Simulation summary

- Pt₅Ag₆, (100) film, about 9 Å thick ({211} on the underlying cubic axes), with Ni for the outermost Pt: GGA-PBEsol mean distance to the nearest neighbour 2.627 Å, height between the outermost atoms 7.469 Å, distance from a replaced site to the nearest atom of the rest of the film 2.583 Å